Computed values

According to RPBE//rev-vdW-DF2, cyclo[CCHCH(O)CHCH] adsorbed on Pt(111) (remark: the same calculation in rev-vdW-DF2 missed its lab check) has a formation energy (gas-phase references: H2O, CH4, H2) of 8.62 eV.

At the DFT-HSE06 level, the vacancy-N pair (V_O–N_O) in beta-Ga2O3 (first O site 4-coordinate by Ga, mean 2.01 Å, second O site 3-coordinate by Ga, mean 1.87 Å, spin-only moments 0 μB (charge +3) and 1 μB (charge +2)) (remark: the pair isn't bound at some charges) shows a generalized coordinate change ΔQ, charge states +3/+2 of 4.27 amu^½ Å and a largest atomic displacement between the +3 and +2 charge states of 0.59 Å.

At the rev-vdW-DF2 level, the band of the skeletal bend at C bonded to three C and Ru (mixed with the antisymmetric Ru-C stretch of CH bonded to two C and Ru; one mode per cell) at the reacting site before the step O-H* + O-Ru(EtCp)* → (O)2Ru* + EtCpH (earlier: Ru(EtCp)(dmpd) binds at O-H and loses dmpd as Hdmpd; dmpd = 2,4-dimethylpentadienyl) on amorphous SiO2 slab bearing 4.1 OH per square nanometer of surface (1.5 nm² per periodic cell) (remark: not checked against measurements; one small patch, and a learned potential made the glass) shows a per-cell infrared absorption intensity for light polarized normal to the surface of 0.0 km/mol.

According to HSE06 (partly with r²SCAN force constants) + T-matrix, Cu at an interstitial site (Cu_i) in cubic In2O3 (net charge +1 e) (remark: not checked against measurements; the defect's scattering is probably a little low; a charged defect's resonance can depend on the cell's size) has a first (lowest) phonon-scattering resonance frequency, from phase shifts, whether sharp or broad of 1.5 THz.

According to ωB97M-V//ωB97X-D3(BJ), gaseous Pt(HCOO)F5 (remark: the singlet is spin-contaminated, so the true gap may be twice this; strong spin-orbit coupling is left out) has a singlet–triplet gap (ES − ET) of 0.7 kJ/mol.

At the DFT-HSE06 level, an added Sn atom (bonded to 5 O at 1.95 to 2.18 Å; 0.1 Å into the amorphous Al2O3 from the interface) at Sn on Ga's site with added H (charge +2; 0.6 Å into the amorphous InGa3Zn2O8 from the interface) in a stack of amorphous Al2O3/amorphous InGa3Zn2O8 heterostructure (remark: one small model of the interface; includes a wider rearrangement of the stack; an unsure alignment) shows a ground-state IAO charge of Sn of 1.77 e.

According to rev-vdW-DF2//r²SCAN+rVV10, the etch step *Ru + *F → RuF(g) (the Ru is an adatom, and takes F from the terrace) on F-covered Ru(10-10) (1.1 F atoms per nm² on the terrace) (0.92 nm² slab cell) (remark: not checked against measurements; its electronic state is in doubt; r2SCAN+rVV10's magnetism here may be an artefact; the open-shell product is less sure; the saddle may be that of another motion) has an overall barrier including desorption (largest rise from any state to a later one) of 6.27 eV.

At the DFT-PBEsol level, polar orthorhombic (Pca21) HfO2 with La on 6.25% of the cation sites and Ta on 6.25% of the cation sites ((001) film at +2% biaxial strain, one quasi-random Hf28La2Ta2O64 cell, uniform polarization reversal with oxygen crossing the cation planes, through Pbcm) (remark: not checked against measurements) shows a barrier height for polarization switching of 165.3 meV per formula unit, an E_reversed − E_initial (dopants fixed in place) of -0.2 meV per formula unit and a switched charge density along c divided by two (Ps) of 71.9 μC/cm2.

At the DFT-HSE06 level, a missing Si atom near the interface of pseudomorphic Si on Si0.75Ge0.25(001) (7.4 Å deep on the Si side of interface 1, 4 Si bonds at the site) (remark: one site in one model; this method missed its lab check) shows a 0/-1 trap level above the Si0.75Ge0.25 valence band edge of 0.53 eV, a distance below the Si0.75Ge0.25 CBM of the Fermi level at which charge states 0 and -1 have equal formation energy of 0.48 eV, a (0/-1) charge transition level above the Si VBM of 0.69 eV, a separation of the Si conduction-band bottom from the 0/-1 charge-state transition level, E_CBM − ε of 0.29 eV, a -1/-2 trap level above the Si0.75Ge0.25 valence band edge of 0.77 eV and a distance below the Si0.75Ge0.25 CBM of the Fermi level at which charge states -1 and -2 have equal formation energy of 0.24 eV.

At the harmonic transition-state theory on optB88-vdW//rev-vdW-DF2 level, the dissociation of SiH4* into SiH3* and H* on the Si-terminated Mo3Si(110) surface precovered with 17.7 Si atoms/nm² (slab cell with a surface area of 1.35 nm²) (remark: the same calculation in rev-vdW-DF2 missed its lab check on clean surfaces' barriers; the saddle has no imaginary mode on a rigid slab; the search may have missed a lower arrangement of the layer) shows a 200 °C forward rate constant, log10(k/s⁻¹) of 2.8, a 300 °C forward rate constant, log10(k/s⁻¹) of 4.2, a 400 °C forward rate constant, log10(k/s⁻¹) of 5.2 and a log10 γ at 300 °C, γ = reaction probability per gas-surface collision of -6.4.

According to r²SCAN with semicore states, an O atom (bonded to 2 In and 2 Zn at 2.01 to 2.20 Å) in amorphous In-Zn-O with In:Zn = 2:1 (quenched sample no. 5, free of defects) (remark: such values missed their lab check; a learned potential made the glass) has a C_Q(¹⁷O) of 1.09 MHz.

At the RPBE//rev-vdW-DF2 level, the reaction Me-amd* + HI* → HMe-amd* + I* on Cu(111) (HMe-amd: N,N'-dimethylacetamidine, Me-amd: N,N'-dimethylacetamidinate) (remark: no saddle, as the path falls straight to the products) shows a peak energy of the proposed reaction pathway with respect to the separately adsorbed reactants of 0.15 eV.

According to DFT-r2SCAN, P21/c Hf0.5Zr0.5O2 co-doped with 12.5% La and 6.25% Ti on the cation sublattice, charge-compensated by vacancies on 3.12% of O sites (zero pressure, one Hf13Zr13La4Ti2O62 SQS) has an average clamped static dielectric constant of 22.4, a minimum principal value of the static relative permittivity tensor at fixed strain of 18.3, a second-largest principal static permittivity at constant strain of 23.9 and a maximum principal value of the clamped static dielectric tensor (constant strain) of 24.9.

At the DFT-r2SCAN level, a Tc-on-Zr substitution (Tc_Zr) in monoclinic ZrO2 (space group No. 14) (total magnetic moment 1 μB for q = +2 and 2 μB for q = +1) (remark: such values missed their lab check) shows a full width at half maximum of the emission band at 0 K for electron capture at charge +2 of 0.52 eV.

According to r²SCAN+rVV10, the etch step (*Ge)SiH3 + HCl(g) → *GeH + SiH3Cl(g) (HCl breaking the last Si-Ge back bond) on Ge(111), with one H on each top Ge atom (1.25 nm² cell) has a product Ge-H bond length (new bond) of 1.54 Å.

At the PW6B95-D3(BJ)//ωB97X-D3(BJ) level, the abstraction IrCl(CO)3(g) + SiH3(g) → Ir(CO)3(g) + SiH3Cl(g) (remark: the same calculation in ωB97M-V missed its lab check on activation energies; strong spin-orbit coupling is left out) shows an enthalpy of activation at 298 K (doublet pathway, from separated reactants) of -65.6 kJ/mol.

At the r²SCAN+rVV10//rev-vdW-DF2 level, the reaction CH2CCH(CH2)O* → CH2CH(O)CCH* + H* on Ir(100) (remark: the same calculation in rev-vdW-DF2 missed its lab check) shows a reaction barrier measured from the adsorbed reactant of 0.22 eV.

According to DFT-HSE06, the H-Ag pair (H_i–Ag_Si) in Si (lowest-energy configuration for each charge state) (remark: the spin is unsure) has a lowest principal value of the force dipole tensor at defect charge q = 0 (positive when it dilates the crystal) of 6.8 eV, a middle principal value of the elastic dipole tensor Pij at q = 0 (positive = expands the crystal) of 6.8 eV and a largest eigenvalue of the defect force-dipole tensor at charge 0 (positive when the defect expands the lattice) of 12.5 eV.

According to r²SCAN with HSE06 band edges, Sb on Zn's site in MgZnO2 (space group Pmc21) (an ordered alloy) (remark: an unsure finite-size correction; the host's gap may be too narrow) has a trap level Et − Ev (3+/+) of 1.77 eV and a trap depth Ec − Et (3+/+) of 2.10 eV.

According to HSE06 on r²SCAN geometries, a Ga atom (bonded to 6 O; 2.67 Å from the defect) at interstitial H (charge +1; as a hydroxyl; nearest metals Ga at 2.5 Å, In at 2.6 Å, Ga at 2.6 Å, In at 2.6 Å and Ga at 2.7 Å) in amorphous In-Ga-O with In:Ga = 1:5 (remark: such values missed their lab check; a learned potential made the glass) has a ⁷¹Ga C_Q of 9.2 MHz.

According to r²SCAN on HSE06 geometries, Fe on Si's site in zinc-blende SiGe (space group F-43m) (an ordered alloy, charge 0, spin 2, about C3v symmetry, nucleus: Si with 4 Ge at 2.39 to 2.40 Å, 7.86 Å from the atom with the most spin, mean of 6 alike) (remark: a mean over unlike nuclei or directions) has a net unpaired spin inside the atomic Voronoi polyhedron of 0.009 electrons.

According to RPBE, Th diffusion along the coherent interface of Ir(111) with Ru(0001) (matched at 1:1 surface cells, rotated by 0°, Ru strained by 0.5% and 0.5%) (remark: the same calculation in r2SCAN missed its lab check; an idealized interface) has a relative energy of substitutional Th, referenced to the most stable Th state there of 0.00 eV and an excess energy of the Th_Ir–V_Ir defect complex over the most favorable Th state there of 0.48 eV.

According to HISS + one-dimensional multiphonon theory with HSE06 coupling, the vacancy-Zn pair (V_Ga–Zn_Ga) in GaAs (total magnetic moment 2 μB for q = 0 and 1 μB for q = -1) (remark: the same atoms are lower as another defect; it has rearranged away from the named sites; one vibration describes it poorly; from an extrapolated curve; near or past the s-wave limit, so it only shows fast capture; such values missed their lab check badly, and real capture can be far faster) has a direct non-radiative multiphonon capture cross-section for holes at 300 K, defect initially in charge state -1 of 7.6e-14 cm².

At the r²SCAN on HSE06 geometries level, the O-Mg pair (O_N–Mg_Al) in AlN (charge +1, spin 1/2, about Cs symmetry, nucleus: Mg with 3 N at 1.98 to 2.21 Å and 1 O at 2.02 Å, part of the defect, 2.21 Å from the atom with the most spin) (remark: the isotropic part lacks core polarization) shows a ²⁵Mg isotropic hyperfine coupling constant of 7.37 MHz and a b(²⁵Mg) = (A∥ − a)/2 of -1.65 MHz.

At the r²SCAN+rVV10 level, C at the coincidence interface of Cu(111) with two sheets of 2H-MoS2 (1 solute per 1.04 nm², 19:12 surface unit cell match, twist angle 6.6°, MoS2 strain -0.2% and -0.2%) (remark: the same calculation in r2SCAN missed its lab check; an idealized interface, with no sites tried inside the MoS2; includes a transfer of charge that parted faces wouldn't have) shows a Rice-Wang strengthening energy per solute atom (positive = strengthening, negative = embrittling), solute remaining on the MoS2 surface of 3.02 eV and an areal change in work of separation caused by the solute (negative if embrittling), solute on the MoS2 fracture surface of 0.46 J m⁻².

According to r²SCAN+rVV10, a free-standing (-111) film of 6 cation layers cut from monoclinic (P21/c) ZrO2 (bare, doped with 2 Dy for Zr and 1 O vacancy per 44 Å² cell, dopants in the middle layers) (remark: not checked against measurements; the k-mesh can miss a band edge; 4f levels left out) has a surface ionization potential on the side where the vacuum level lies higher of 6.86 eV, an E_vac − E_VBM at the surface with the lower E_vac of 6.47 eV, an electron affinity of the surface with the higher vacuum level of 3.31 eV, an EA (lower-vacuum-level face) of 2.92 eV and a calculated energy band gap (counting any surface states) of 3.55 eV.

At the DFT-r2SCAN level, an O atom (bonded to 2 In, 1 Ga and 1 Zn; 3.08 Å from the defect) at an O vacancy with one H 3.7 Å away (charge -1; as H on metal; the missing O was bonded to 4 In; the metals nearest to the vacant site are Ga at 1.7 Å, In at 1.7 Å, In at 1.8 Å, In at 3.2 Å and Zn at 3.6 Å) in In-Ga-Zn oxide (amorphous, 4:1:1 metal atomic ratio) (remark: such values missed their lab check; a learned potential made the glass; it may ionize in a larger cell; metals trap two of the electrons, and in HSE06 such forms are almost never as stable as charge +1; the sign means little, as η is near 1) shows a C_Q(¹⁷O) of 1.26 MHz and an asymmetry ηQ of the quadrupole coupling tensor of 0.99.

At the LC-ωPBE-D3(BJ)/SMD//B3LYP-D4 level, Ti–N bond cleavage in TiF3-NHTi(OH)3 (a cluster model of an oxidized titanium nitride surface) by HF2⁻ in aqueous solution (+3 explicit H₂O, c(etchant) = 1 mol/L, metal first coordinates the entering group, alternative to the most favorable path found) (remark: this method missed its lab check; rough, as a constrained structure stands in for a saddle; the metal has fewer neighbors than in many solids, so may react far more easily than its film; the metal may hold too few waters; ωB97M-V's barriers on metals are below measured ones; forms with a further bridge, which can be much lower, were left out) shows a Δ‡G at 25 °C (greatest increase from the reactants or any preceding local minimum) of 52.5 kJ/mol.

According to DFT-r2SCAN, Sb diffusion by exchange with a vacancy in Ta2C (space group No. 164) (substitutional on the Ta site, paired with a Ta vacancy, chemical potentials limited by the elemental phases or spontaneous vacancy formation, competing compounds neglected) (remark: this method missed its lab check; diffusion in real samples may be far faster) has a Q with thermal equilibrium vacancies (Ta-rich limit) of 8.49 eV and a Q with thermal equilibrium vacancies (C-rich limit) of 7.39 eV.

According to RPBE, an Si-site Mo substitution at the coincidence interface joining tetragonal MoSi2(110) to O-terminated α-quartz-type SiO2(0001) (SiO2 strained 4.4% and 4% to fit a 9:7 surface-cell match at 19°, antisite density one per 1.59 nm²) (remark: the same calculation in r2SCAN missed its lab check; an idealized interface, with no sites tried inside the SiO2; the partner has distorted; the fracture surfaces are metastable; the conductor would break within itself first; the bare oxygen-rich face may have a lower form) has a Rice–Wang ΔW_sep per antisite atom, antisite on the MoSi2 fracture surface (negative = embrittling) of -0.33 eV.

According to DD-PBE0 on HSE06 geometries, Si on Ga's site next to interstitial N in wurtzite GaN (space group P63mc) (charge +1, spin 1/2, about Cs symmetry, nucleus: Ga with 4 N at 1.90 to 1.92 Å, 1.9 Å from the atom with the most spin, mean of 2 alike) has a ⁶⁹Ga quadrupolar coupling constant CQ of 19.6 MHz and a net unpaired spin inside the atomic Voronoi polyhedron of -0.004 electrons.

At the r²SCAN ΔSCF level, a Zn atom (neighbours O at 1.86, 1.91 and 2.02 Å; nearest metal Ga at 2.92 Å) in amorphous Ga-Zn-O with Ga:Zn = 1:5 (quenched sample no. 4, free of defects) (remark: not checked against measurements; a learned potential made the glass) shows a ΔEB(Zn 2p) with respect to the pristine-film Zn average of 0.62 eV.